DFT results

V6Ga2N in I4/mmm
functional: DFT-r2SCAN
V_zz at the Ga nucleus: 0.67 ×10²¹ V/m²
EFG asymmetry parameter η at the Ga site: 0.00
absolute value of the nuclear quadrupole coupling constant of gallium: 2.76 MHz
frequency of the uppermost Ga NQR line: 1.38 MHz
V_zz at the N nucleus: -1.91 ×10²¹ V/m²
EFG asymmetry parameter η at the N site: 0.00

Ba3Ag2In4 in C2/m
functional: DFT-r2SCAN
V_zz at the Ag nucleus: 14.3 ×10²¹ V/m²
EFG asymmetry parameter η at the Ag site: 0.05

Ca2Pd2Cu in Fdd2
functional: DFT-r2SCAN
V_zz at the Ca nucleus: 2.14 ×10²¹ V/m²
EFG asymmetry parameter η at the Ca site: 0.83
absolute value of the nuclear quadrupole coupling constant of calcium: 2.11 MHz
frequency of the uppermost Ca NQR line: 0.419 MHz
V_zz at the Pd nucleus: -12.7 ×10²¹ V/m²
EFG asymmetry parameter η at the Pd site: 0.30

Bi2FeF8 in C2/m
functional: r2SCAN+U+rVV10
V_zz at the Bi nucleus: -16.4 ×10²¹ V/m²
EFG asymmetry parameter η at the Bi site: 0.32
absolute value of the nuclear quadrupole coupling constant of bismuth: 167 MHz
frequency of the uppermost Bi NQR line: 27.6 MHz
V_zz at the Fe nucleus: 20.0 ×10²¹ V/m²
EFG asymmetry parameter η at the Fe site: 0.36

Y3Mg3AuAl2 in P-62m
functional: DFT-r2SCAN
V_zz at the Al nucleus: -1.27 ×10²¹ V/m²
EFG asymmetry parameter η at the Al site: 0.00
absolute value of the nuclear quadrupole coupling constant of aluminum: 4.51 MHz
frequency of the uppermost Al NQR line: 1.35 MHz

Sc2MgHf in R3m
functional: DFT-r2SCAN
V_zz at the Mg nucleus: -1.43 ×10²¹ V/m²
EFG asymmetry parameter η at the Mg site: 0.00
absolute value of the nuclear quadrupole coupling constant of magnesium: 6.88 MHz
frequency of the uppermost Mg NQR line: 2.06 MHz
V_zz at the Hf nucleus: 14.4 ×10²¹ V/m²
EFG asymmetry parameter η at the Hf site: 0.00

Sc2Mo in C2/m
functional: DFT-r2SCAN
V_zz at the Mo nucleus: 3.38 ×10²¹ V/m²
EFG asymmetry parameter η at the Mo site: 0.91
absolute value of the nuclear quadrupole coupling constant of molybdenum: 1.80 MHz
frequency of the uppermost Mo NQR line: 0.482 MHz

SrAg3Rh4O12 in Im-3
functional: DFT-r2SCAN
V_zz at the Ag nucleus: 3.94 ×10²¹ V/m²
EFG asymmetry parameter η at the Ag site: 0.52
V_zz at the Sr nucleus: 0.00 ×10²¹ V/m²
V_zz at the Rh nucleus: -2.07 ×10²¹ V/m²
EFG asymmetry parameter η at the Rh site: 0.00
V_zz at the O nucleus: -14.5 ×10²¹ V/m²

Na2Cu2HfSe4 in C2/m
functional: DFT-r2SCAN
V_zz at the Na nucleus: -0.35 ×10²¹ V/m²
EFG asymmetry parameter η at the Na site: 1
absolute value of the nuclear quadrupole coupling constant of sodium: 0.884 MHz
frequency of the uppermost Na NQR line: 0.510 MHz
V_zz at the Cu nucleus: 1.49 ×10²¹ V/m²
EFG asymmetry parameter η at the Cu site: 0.43

SrB2Se4 in R-3
functional: r2SCAN+rVV10
V_zz at the B nucleus: 2.34 ×10²¹ V/m²
EFG asymmetry parameter η at the B site: 0.20
absolute value of the nuclear quadrupole coupling constant of boron: 2.30 MHz
frequency of the uppermost B NQR line: 1.16 MHz

Sr3Ni2Zn4 in C2/m
functional: DFT-r2SCAN
V_zz at the Ni nucleus: 1.42 ×10²¹ V/m²
EFG asymmetry parameter η at the Ni site: 0.72
absolute value of the nuclear quadrupole coupling constant of nickel: 5.57 MHz
frequency of the uppermost Ni NQR line: 3.01 MHz

Ca2AlTiSi2O9F in P-1
functional: DFT-r2SCAN
V_zz at the F nucleus: 8.90 ×10²¹ V/m²
EFG asymmetry parameter η at the F site: 0.57

K2In2Te3 in C2/m
functional: r2SCAN+rVV10
V_zz at the In nucleus: -11.1 ×10²¹ V/m²
EFG asymmetry parameter η at the In site: 0.01
absolute value of the nuclear quadrupole coupling constant of indium: 208 MHz
frequency of the uppermost In NQR line: 34.6 MHz

CaRu4Si2 in Cmmm
functional: DFT-r2SCAN
V_zz at the Ca nucleus: -2.42 ×10²¹ V/m²
EFG asymmetry parameter η at the Ca site: 0.05
absolute value of the nuclear quadrupole coupling constant of calcium: 2.39 MHz
frequency of the uppermost Ca NQR line: 0.512 MHz
V_zz at the Si nucleus: -0.36 ×10²¹ V/m²
EFG asymmetry parameter η at the Si site: 0.57

Sc3Cu4Si2 in P-62m
functional: DFT-r2SCAN
V_zz at the Sc nucleus: -1.75 ×10²¹ V/m²
EFG asymmetry parameter η at the Sc site: 0.44
absolute value of the nuclear quadrupole coupling constant of scandium: 9.31 MHz
frequency of the uppermost Sc NQR line: 1.95 MHz
V_zz at the Si nucleus: -2.89 ×10²¹ V/m²
EFG asymmetry parameter η at the Si site: 0.00

Zr2Au3Al4 in Cmce
functional: DFT-r2SCAN
V_zz at the Zr nucleus: 8.04 ×10²¹ V/m²
EFG asymmetry parameter η at the Zr site: 0.77
absolute value of the nuclear quadrupole coupling constant of zirconium: 34.2 MHz
frequency of the uppermost Zr NQR line: 9.40 MHz

Ca2Rh4CuAs3 in P-4m2
functional: DFT-r2SCAN
V_zz at the Ca nucleus: 0.63 ×10²¹ V/m²
EFG asymmetry parameter η at the Ca site: 0.79
absolute value of the nuclear quadrupole coupling constant of calcium: 0.620 MHz
frequency of the uppermost Ca NQR line: 0.124 MHz
V_zz at the Cu nucleus: -0.56 ×10²¹ V/m²
EFG asymmetry parameter η at the Cu site: 0.00

C18H12Cl2N2O in P-1
functional: r2SCAN+rVV10
V_zz at the O nucleus: -17.5 ×10²¹ V/m²
EFG asymmetry parameter η at the O site: 0.21
absolute value of the nuclear quadrupole coupling constant of oxygen: 10.8 MHz
frequency of the uppermost O NQR line: 3.22 MHz

Na2In2B2P4O16(OH)2 in P21/c
functional: DFT-r2SCAN
V_zz at the B nucleus: -0.27 ×10²¹ V/m²
EFG asymmetry parameter η at the B site: 0.81
absolute value of the nuclear quadrupole coupling constant of boron: 0.264 MHz
frequency of the uppermost B NQR line: 0.146 MHz

U2Co3BeSi4 in P-4m2
functional: DFT-r2SCAN
V_zz at the Be nucleus: -0.22 ×10²¹ V/m²
EFG asymmetry parameter η at the Be site: 0.09
absolute value of the nuclear quadrupole coupling constant of beryllium: 0.279 MHz
frequency of the uppermost Be NQR line: 0.140 MHz

Mg4Rh7Ge6 in Im-3m
functional: DFT-r2SCAN
V_zz at the Mg nucleus: 2.40 ×10²¹ V/m²
EFG asymmetry parameter η at the Mg site: 0.00
absolute value of the nuclear quadrupole coupling constant of magnesium: 11.6 MHz
frequency of the uppermost Mg NQR line: 3.47 MHz
V_zz at the Ge nucleus: -2.17 ×10²¹ V/m²
EFG asymmetry parameter η at the Ge site: 0.00

LaCuIn2 in I4/mmm
functional: DFT-r2SCAN
V_zz at the La nucleus: 2.48 ×10²¹ V/m²
EFG asymmetry parameter η at the La site: 0.00
absolute value of the nuclear quadrupole coupling constant of lanthanum: 12.3 MHz
frequency of the uppermost La NQR line: 2.64 MHz
V_zz at the Cu nucleus: 0.54 ×10²¹ V/m²
EFG asymmetry parameter η at the Cu site: 0.00

NbCoSi in Pnma
functional: DFT-r2SCAN
V_zz at the Nb nucleus: -5.31 ×10²¹ V/m²
EFG asymmetry parameter η at the Nb site: 0.42
absolute value of the nuclear quadrupole coupling constant of niobium: 41.1 MHz
frequency of the uppermost Nb NQR line: 6.75 MHz
V_zz at the Co nucleus: 2.31 ×10²¹ V/m²
EFG asymmetry parameter η at the Co site: 0.07

Sc2RhPd in P4/mmm
functional: DFT-r2SCAN
V_zz at the Sc nucleus: -0.59 ×10²¹ V/m²
EFG asymmetry parameter η at the Sc site: 0.00
absolute value of the nuclear quadrupole coupling constant of scandium: 3.13 MHz
frequency of the uppermost Sc NQR line: 0.670 MHz
V_zz at the Rh nucleus: 1.55 ×10²¹ V/m²
EFG asymmetry parameter η at the Rh site: 0.00